* OH-terminated amorphous TiO2 (4.1 OH nm⁻²), reaction O-H* + MoOF4 → O-MoOF3* + HF, cell footprint 1.46 nm²: optB88-vdW//r2SCAN+rVV10 (remark: not checked against measurements; one patch of a glass that a learned potential made) reaction energy from the separated reactants to the adsorbed products -0.85 eV, reaction energy including product desorption, relative to the separated reactants -0.38 eV, annealed-surface reaction energy, separated reactants to separated products -0.43 eV, desorption energy of the gaseous by-product 0.47 eV
* initially bare amorphous InGaZnO4, after adsorbing 1.7 HCl per nm², removal of one surface atom as ZnCl2(g), 1.16 nm² cell: HSE06//r2SCAN+rVV10 (remark: not checked against measurements; a rebuilt layer, which a real surface needn't reach; an upper bound; one patch of a glass that a learned potential made) energy cost of removal at the easiest site found, with any ligands abstracted from the surface 2.82 eV
* iridium in No. 225, Co on Ir's site at the 1/2⟨110⟩ 60° dislocation, Burgers vector b = 1/2⟨110⟩, ξ = ⟨110⟩, glide on (111), linear defect density of 1 per 8.1 Å: RPBE on PBEsol geometries (remark: the same calculation in r2SCAN missed its lab check in other metals) Eb to the dislocation, positive if attractive 0.40 eV
* B(OH)2–OPO(OH)2 molecule in water, reactant state, dash marks the bond to be attacked: ωB97M-V/SMD//B3LYP-D4 bond order (Wiberg) of the B–O linkage to the departing fragment 0.86, partial charge on the central B from IAO population analysis 1.01 e, leaving-oxygen IAO charge -0.83 e, HOMO energy level (E_HOMO) -11.485 eV, E_LUMO (possibly a diffuse state) 0.544 eV
* isolated system of one neutral neon atom and one neutral chlorine atom, head-on approach along the lowest potential curve found, at the stated c.m. energy: scalar-relativistic ωB97M-V (remark: not checked against measurements) closest-approach distance at 1000 eV 0.3671 angstrom, closest-approach distance at 3000 eV 0.2251 angstrom
* gas-phase reaction SiCl(NMe2)3 → Si(NMe2)3 + Cl: CCSD(T)//PBE0-D3(BJ) BDE at 298 K 492.7 kJ mol⁻¹
* OH-terminated amorphous SiO2 (4.1 OH nm⁻²), reaction O-[C3H9Si]* + RuCpEt(CO)2 → O-Ru(C5H5)(CO)2* + [C3H9Si]Et (RuCpEt(CO)2 = dicarbonyl(cyclopentadienyl)(ethyl)ruthenium) at a full inhibitor layer of (dimethylamino)trimethylsilane (bound by SiMe3(NMe2) + H* → SiC3H9* + C2H7N; 2.8 per nm²), less one molecule per cell,, cell footprint 1.45 nm², gas pressure set to 10 Pa: transition-state theory on ωB97M-V//r2SCAN+rVV10 (remark: not checked against measurements; from a constrained structure, not a true saddle; one patch of a glass that a learned potential made; the slab has a lower form; with estimated vibrations) log10 of the rate constant from the adsorbed state in s⁻¹ at 250 °C -34.4
* gas-phase ion-pair formation e⁻ + Rh(MeCp)(CO) → Rh(CO)⁺ + MeCp⁻ + e⁻: B2GP-PLYP-D3(BJ)//ωB97X-D3(BJ) (remark: not checked against measurements; a ground state's spin is unsure) thermodynamic threshold energy at 0 K 9.54 eV